DFT results

formula; space group; system; theory; remark; result
NiAs-type ILa; -; -; r²SCAN + Boltzmann transport with electron-phonon scattering; "this method missed its lab check on Hall coefficients for a constant mean free path; the structure isn't fully relaxed; without dispersion, so weakly bound layers or chains may lie too far apart; so anisotropic that a polycrystal's value can lie far from the mean"; "ordinary R_H at 295 K (H ∥ a, low-field limit, negative if electron-like) -17.5 ×10⁻¹⁰ m³/C; ordinary weak-field Hall coefficient at 295 K with the field along the c axis (negative for electron-like carriers) -17.1 ×10⁻¹⁰ m³/C; orientationally averaged weak-field ordinary Hall coefficient at 295 K -17.4 ×10⁻¹⁰ m³/C; phonon-limited μ_H at 295 K (from directional averages) 49 cm2/V·s"
tetragonal Au2CaSi2; I4/mmm; at the r2SCAN equilibrium geometry; r²SCAN + Boltzmann transport with a constant mean free path; "this method missed its lab check; the bands' parts of the mean Hall coefficient nearly cancel, so unequal scattering could change even its sign"; "ordinary R_H at 295 K (H ∥ a, low-field limit, negative if electron-like) -0.331 ×10⁻¹⁰ m³/C; ordinary weak-field Hall coefficient at 295 K with the field along the c axis (negative for electron-like carriers) -0.389 ×10⁻¹⁰ m³/C; orientationally averaged weak-field ordinary Hall coefficient at 295 K -0.351 ×10⁻¹⁰ m³/C"
rhombohedral Rh3Se8; R-3; at the r2SCAN equilibrium geometry; LAK + Boltzmann transport with a constant mean free path; "the same calculation in r2SCAN missed its lab check; so anisotropic that a polycrystal's value can lie far from the mean"; "ordinary R_H at 295 K (H ∥ a, low-field limit, negative if electron-like) -17.0 ×10⁻¹⁰ m³/C; ordinary weak-field Hall coefficient at 295 K with the field along the c axis (negative for electron-like carriers) -12.6 ×10⁻¹⁰ m³/C; orientationally averaged weak-field ordinary Hall coefficient at 295 K -15.5 ×10⁻¹⁰ m³/C"
D03 AlCu3; -; at the r2SCAN equilibrium geometry; HSE06 + Boltzmann transport with a constant mean free path; "the same calculation in r2SCAN missed its lab check; the lattice has imaginary phonons at 295 K in one or more functionals"; ordinary R_H at 295 K (low-field limit, negative if electron-like) 0.481 ×10⁻¹⁰ m³/C
CGaMo2 MAX phase; P63/mmc; at the r2SCAN equilibrium geometry; r²SCAN + spin-orbit coupling + Boltzmann transport with a constant mean free path; "the same calculation in r2SCAN missed its lab check; the mean Hall coefficient's sign depends on the scattering that is assumed; so anisotropic that a polycrystal's value can lie far from the mean"; "ordinary R_H at 295 K (H ∥ a, low-field limit, negative if electron-like) -0.846 ×10⁻¹⁰ m³/C; ordinary weak-field Hall coefficient at 295 K with the field along the c axis (negative for electron-like carriers) 0.388 ×10⁻¹⁰ m³/C; orientationally averaged weak-field ordinary Hall coefficient at 295 K -0.435 ×10⁻¹⁰ m³/C"
Mo3NiB3; Cmcm; r2SCAN structure, axes a < b < c; PBEsol + Boltzmann transport with a constant mean free path; the same calculation in r2SCAN missed its lab check; "ordinary R_H at 295 K (H ∥ a, low-field limit, negative if electron-like) -2.49 ×10⁻¹⁰ m³/C; ordinary Hall coefficient for B ∥ b and ω_cτ ≪ 1 at 295 K (R_H < 0 for electrons) -0.525 ×10⁻¹⁰ m³/C; ordinary weak-field Hall coefficient at 295 K with the field along the c axis (negative for electron-like carriers) -3.05 ×10⁻¹⁰ m³/C; orientationally averaged weak-field ordinary Hall coefficient at 295 K -2.02 ×10⁻¹⁰ m³/C"
Lu2Pd2Pb; P4/mbm; r2SCAN structure; PBEsol + Boltzmann transport with a constant mean free path; the same calculation in r2SCAN missed its lab check; "ordinary R_H at 295 K (H ∥ a, low-field limit, negative if electron-like) 0.336 ×10⁻¹⁰ m³/C; ordinary weak-field Hall coefficient at 295 K with the field along the c axis (negative for electron-like carriers) 0.449 ×10⁻¹⁰ m³/C; orientationally averaged weak-field ordinary Hall coefficient at 295 K 0.373 ×10⁻¹⁰ m³/C"
MgZn2-type CaCd2; -; at the r2SCAN equilibrium geometry; LAK + Boltzmann transport with a constant relaxation time; the same calculation in r2SCAN missed its lab check on Hall coefficients for a constant mean free path; "ordinary R_H at 295 K (H ∥ a, low-field limit, negative if electron-like) 9.93 ×10⁻¹⁰ m³/C; ordinary weak-field Hall coefficient at 295 K with the field along the c axis (negative for electron-like carriers) 3.10 ×10⁻¹⁰ m³/C; orientationally averaged weak-field ordinary Hall coefficient at 295 K 7.65 ×10⁻¹⁰ m³/C"
rhombohedral Na5Sn2; R-3m; at the r2SCAN equilibrium geometry; r²SCAN + spin-orbit coupling + Boltzmann transport with a constant mean free path; "the same calculation in r2SCAN missed its lab check; a component's sign depends on the scattering that is assumed"; "ordinary R_H at 295 K (H ∥ a, low-field limit, negative if electron-like) 11.1 ×10⁻¹⁰ m³/C; ordinary weak-field Hall coefficient at 295 K with the field along the c axis (negative for electron-like carriers) -0.123 ×10⁻¹⁰ m³/C; orientationally averaged weak-field ordinary Hall coefficient at 295 K 7.37 ×10⁻¹⁰ m³/C"
D019 Ir3Mo; -; -; r²SCAN + Boltzmann transport with electron-phonon scattering; this method missed its lab check on Hall coefficients for a constant mean free path; "ordinary R_H at 295 K (H ∥ a, low-field limit, negative if electron-like) 3.82 ×10⁻¹⁰ m³/C; ordinary weak-field Hall coefficient at 295 K with the field along the c axis (negative for electron-like carriers) 5.31 ×10⁻¹⁰ m³/C; orientationally averaged weak-field ordinary Hall coefficient at 295 K 4.32 ×10⁻¹⁰ m³/C; phonon-limited μ_H at 295 K (from directional averages) 29 cm2/V·s"
Li2Tl; Cmcm; r2SCAN structure, axes a < c < b; r²SCAN + Boltzmann transport with a constant mean free path; this method missed its lab check; "ordinary R_H at 295 K (H ∥ a, low-field limit, negative if electron-like) 2.62 ×10⁻¹⁰ m³/C; ordinary Hall coefficient for B ∥ b and ω_cτ ≪ 1 at 295 K (R_H < 0 for electrons) 1.82 ×10⁻¹⁰ m³/C; ordinary weak-field Hall coefficient at 295 K with the field along the c axis (negative for electron-like carriers) 0.960 ×10⁻¹⁰ m³/C; orientationally averaged weak-field ordinary Hall coefficient at 295 K 1.80 ×10⁻¹⁰ m³/C"
CsCl-type CaPd; -; -; PBEsol + Boltzmann transport with electron-phonon scattering; the same calculation in r2SCAN missed its lab check on Hall coefficients for a constant mean free path; "ordinary R_H at 295 K (low-field limit, negative if electron-like) -3.04 ×10⁻¹⁰ m³/C; phonon-limited μ_H(295 K) 40 cm2/V·s"